Calculated properties

gas-phase reaction PH2(SMe) → PH + MeSH by ωB97M(2)//PBE0-D3(BJ) (remark: not checked against measurements; the saddle lies below the separated products; the products need a change of spin) → single-step barrier height in enthalpy at 298 K 226.5 kJ/mol
gas-phase reaction W(CH3)6 → W(CH2)(CH3)4 + CH4 by ωB97M(2)//PBE0-D3(BJ) (remark: the same calculation in ωB97M-V missed its lab check on main-group barriers) → activation enthalpy of an individual reaction step at 298 K 132.2 kJ/mol
the gas-phase reaction Al(N(CH3)2)2(iPr-amd) → Al(CH3CH(CH2)NC(CH3)NCH(CH3)CH3)(N(CH3)2) + HN(CH3)2, iPr-amd: N,N'-diisopropylacetamidinate by RPBE//PBE0-D3(BJ) (remark: the same calculation in ωB97M-V missed its lab check on main-group barriers) → activation enthalpy of an individual reaction step at 298 K 206.5 kJ/mol
gas-phase reaction WCl5 + cyclo[NHSiH2NHSiH2] → W(NHSiH2NHSiH2Cl)Cl4, second reactant: a molecular model of a silazane ring of two Si; surface modeled: silicon nitride by PW6B95-D3(BJ)//ωB97X-D3(BJ) (remark: not checked against measurements; a structure keeps a stray imaginary mode; strong spin-orbit coupling is left out) → enthalpy of activation at 298 K (doublet pathway, from separated reactants) -67.5 kJ/mol
gas-phase reaction W(OEt)6 → W(OH)(OEt)5 + C2H4 by ωB97M(2)//PBE0-D3(BJ) (remark: not checked against measurements) → single-step barrier height in enthalpy at 298 K 251.3 kJ/mol
gas-phase reaction Ru(chd)(CO)2 + cyclo[NHSiH2NHSiH2] → RuH(cyclo[NSiH2NHSiH2])(chd)(CO)2, second reactant: a molecular model of a silazane ring of two Si; surface modeled: silicon nitride; chd: 1,3-cyclohexadiene by PW6B95-D3(BJ)//ωB97X-D3(BJ) (remark: not checked against measurements; a structure keeps a stray imaginary mode) → enthalpy of activation at 298 K (singlet pathway, from separated reactants) 75.2 kJ/mol
gas-phase reaction Pt(MeCp)Me3 + H2O → Pt(MeCp)Me2(OH) + CH4 by PBE0-D3(BJ) (remark: not checked against measurements; the barrier from the reactants' complex may be much higher) → enthalpy of activation at 298 K (one step, relative to separated reactants) 165.5 kJ/mol, ΔS_act at 298 K, 1 bar (one step, reactants at infinite separation) -155 J/(mol K)
gas-phase reaction SnCl3(OEt) → SnCl3(OH) + C2H4 by PBE0-D3(BJ) (remark: not checked against measurements) → single-step barrier height in enthalpy at 298 K 237.7 kJ/mol, ΔS‡ (298 K, 1 bar), one step 21 J/(mol K)
gas-phase reaction TaHCl4 → TaCl3 + HCl by CCSD(T)//PBE0-D3(BJ) (remark: not checked against measurements) → single-step barrier height in enthalpy at 298 K 236.8 kJ/mol
gas-phase reaction CH3OH → HCHO + H2 by CCSD(T)//PBE0-D3(BJ) (remark: the same calculation in ωB97M-V missed its lab check on main-group barriers) → activation enthalpy of an individual reaction step at 298 K 377.9 kJ/mol
gas-phase reaction Ta(NtBu)(NEt2)3 + SiH4 → Ta(NtBu)H(NEt2)2 + SiH3(NEt2) by ωB97M-V (remark: not checked against measurements) → enthalpy of activation at 298 K (one step, relative to separated reactants) 54.8 kJ/mol, ΔG‡ (298 K, 1 bar), one step, relative to separated reactants 109 kJ/mol, ΔG‡ (500 K, 1 bar), one step, relative to separated reactants 145 kJ/mol, ΔG‡ (700 K, 1 bar), one step, relative to separated reactants 180 kJ/mol, ΔS_act at 298 K, 1 bar (one step, reactants at infinite separation) -181 J/(mol K)
gas-phase reaction H2O + cyclo[CH2SiH2CH2SiH2] → CH3SiH2CH2SiH2OH, second reactant: a molecular model of a carbosilane ring of two Si; surface modeled: a low-k organosilicate by PW6B95-D3(BJ)//ωB97X-D3(BJ) (remark: not checked against measurements) → enthalpy of activation at 298 K (singlet pathway, from separated reactants) 126.7 kJ/mol
the gas-phase reaction SiCl3(StBu) → SiCl3(SH) + Me2C=CH2 by PBE0-D3(BJ) (remark: not checked against measurements) → single-step barrier height in enthalpy at 298 K 170.8 kJ/mol, ΔS‡ (298 K, 1 bar), one step 21 J/(mol K)
gas-phase reaction ZrCl3(StBu) → ZrCl3(SH) + Me2C=CH2 by CCSD(T)//PBE0-D3(BJ) (remark: not checked against measurements) → single-step barrier height in enthalpy at 298 K 170.4 kJ/mol
gas-phase reaction Zn(tBu)Cl → ZnHCl + Me2C=CH2 by PBE0-D3(BJ) (remark: not checked against measurements) → single-step barrier height in enthalpy at 298 K 215.2 kJ/mol, ΔS‡ (298 K, 1 bar), one step 9 J/(mol K)
the gas-phase reaction Nb(NtBu)(NEt2)3 + HF → Nb(NtBu)F(NEt2)2 + HNEt2 by r²SCAN-D4//PBE0-D3(BJ) (remark: not checked against measurements; the reactants first form a complex; the barrier from the reactants' complex may be much higher) → enthalpy of activation at 298 K (one step, relative to separated reactants) -51.2 kJ/mol